Calculated properties

[r2SCAN+rVV10] Mo(NMe2)4 adsorbed on bare Mo(110), non-dissociative adsorption, θ = 0.89 nm⁻² (remark: partly dissociated, with a bond stretched by over 18%): shortest adsorbate Mo–surface Mo bond length = 2.58 angstrom, shortest interfacial N-Mo bond, adsorbate N to substrate Mo = 2.17 angstrom, largest change in Mo-N bond length on adsorption = 0.417 angstrom, largest change in C-N bond length on adsorption = 0.024 angstrom, largest change in C-H bond length on adsorption = -0.013 angstrom
[rev-vdW-DF2] MoO(NH)(OH)(ads) on β-Mo2N(001) (Mo/N-term.): shortest bond from adsorbate Mo to surface Mo = 2.72 angstrom, nearest-neighbour N_ads–Mo_surf distance = 2.03 angstrom, nearest-neighbour O_ads–Mo_surf distance = 2.01 angstrom, intramolecular Mo–N bond length of the adsorbed species = 1.90 angstrom, intramolecular N–H bond length of the adsorbed species = 1.02 angstrom, largest Mo-O bond length inside the adsorbate = 2.06 angstrom